Simulation summary

When Pt in place of one Si atom 0.5 Å below the Si-terminated tetragonal MoSi2(112) surface is calculated with rev-vdW-DF2 (remark: this method missed its lab check on pure metals), the substitutional formation energy E_form (Pt supplied by solid platinum, Si removed to solid silicon) is -0.24 eV and the segregation energy relative to the equivalent site 4.4 Å below the surface (negative if this site is favored) is -2.36 eV. We ran rev-vdW-DF2 on W in place of one Si atom 0.3 Å below the Si-terminated C49-TiSi2(021) surface (axes a < c < b) (remark: this method missed its lab check on pure metals; the real surface would probably be partly covered by its own adatoms) and found that its substitutional formation energy E_form (W supplied by solid tungsten, Si removed to solid silicon) is 2.66 eV and its segregation energy relative to the equivalent site 5.1 Å below the surface (negative if this site is favored) is 0.07 eV. When a substitutional F impurity at a lattice site 1.4 Å beneath the (100) surface of Mo (structural relaxation displaces fluorine from the site) is calculated with BEEF-vdW on rescaled rev-vdW-DF2 geometries (remark: the same calculation in rev-vdW-DF2 missed its lab check on pure metals; metastable, as a structure with a displaced host atom lies over 1 eV lower), the reaction energy for substituting F for Mo, consuming HF(g) and yielding ½ H₂(g) and Mo(s) is 3.55 eV and the segregation energy relative to the equivalent site 4.6 Å below the surface (negative if this site is favored) is -0.64 eV. We ran BEEF-vdW on rescaled rev-vdW-DF2 geometries on C substituting for one Si atom at a depth of 1.6 Å in Ni/Si-terminated NiSi(010) (cell edges b₀ < a₀ < c₀) (remark: the same calculation in rev-vdW-DF2 missed its lab check on pure metals; metastable, as a structure with a displaced host atom lies lower) and found that its reaction energy for C substitution on the Si site, consuming CH₄(g) and producing 2 H₂(g) and Si(s) is 3.89 eV and its segregation energy relative to the equivalent site 5.0 Å below the surface (negative if this site is favored) is -0.37 eV. When a single Pt-for-Rh substitution in the uppermost atomic plane of Rh(111) is calculated with RPBE on rescaled rev-vdW-DF2 geometries (remark: the same calculation in rev-vdW-DF2 missed its lab check on pure metals), the substitutional formation energy E_form (Pt supplied by solid platinum, Rh removed to solid rhodium) is -0.42 eV and the segregation energy relative to the equivalent site 4.3 Å below the surface (negative if this site is favored) is -0.35 eV. We ran BEEF-vdW on rescaled rev-vdW-DF2 geometries on a single C-for-Nb substitution in the uppermost atomic plane of Nb(110) (structural relaxation displaces carbon from the site) (remark: the same calculation in rev-vdW-DF2 missed its lab check on pure metals) and found that its reaction energy for C substitution on the Nb site, consuming CH₄(g) and producing 2 H₂(g) and Nb(s) is 1.53 eV and its segregation energy relative to the equivalent site 4.6 Å below the surface (negative if this site is favored) is -1.59 eV. When Ru substituting for one Ir atom 4.6 Å beneath the stepped Ir(211) surface is calculated with BEEF-vdW on rescaled rev-vdW-DF2 geometries (remark: the same calculation in rev-vdW-DF2 missed its lab check on pure metals), the substitutional formation energy E_form (Ru supplied by solid ruthenium, Ir removed to solid iridium) is -0.16 eV. We ran BEEF-vdW on rescaled rev-vdW-DF2 geometries on P in place of one Ti atom 1.3 Å below the Al-terminated γ-TiAl(110) surface (indices of the four-atom cell) (remark: the same calculation in rev-vdW-DF2 missed its lab check on pure metals) and found that its E_form(P_Ti) with respect to PH₃(g) − 3/2 H₂(g) and solid Ti is -0.50 eV and its segregation energy relative to the equivalent site 4.2 Å below the surface (negative if this site is favored) is -0.24 eV. We ran BEEF-vdW on rescaled rev-vdW-DF2 geometries on S in place of one Cu atom 3.5 Å below the Al-terminated θ-CuAl2(001) surface (S relaxes off the site) (remark: the same calculation in rev-vdW-DF2 missed its lab check on pure metals; a host atom moved far off its site) and found that its reaction energy for substituting S for Cu, consuming H₂S(g) and releasing H₂(g) and Cu(s) is 1.44 eV. When the Al_Ni substitutional defect 4.4 Å beneath the Ni-terminated (100) surface of δ-Ni₂Si (cell edges b₀ < a₀ < c₀) is calculated with r²SCAN+rVV10 on rescaled rev-vdW-DF2 geometries (remark: the same calculation in rev-vdW-DF2 missed its lab check on pure metals; the clean slab may be magnetic), the E_sub (Al from Al(s), Ni to FM Ni(s)) is 0.64 eV. When Ga in place of one Al atom 4.0 Å below the Al-terminated Al3Ta(110) surface is calculated with BEEF-vdW on rescaled rev-vdW-DF2 geometries (remark: the same calculation in rev-vdW-DF2 missed its lab check on pure metals), the E_form(Ga_Al) with respect to GaH₃(g) − 3/2 H₂(g) and solid Al is -1.23 eV. When carbon incorporated at one Si lattice site 5.1 Å beneath the PtSi(011) surface (Si-terminated) (b < a < c setting, C relaxes off-site) is calculated with rev-vdW-DF2 (remark: this method missed its lab check on pure metals), the reaction energy for C substitution on the Si site, consuming CH₄(g) and producing 2 H₂(g) and Si(s) is 4.95 eV.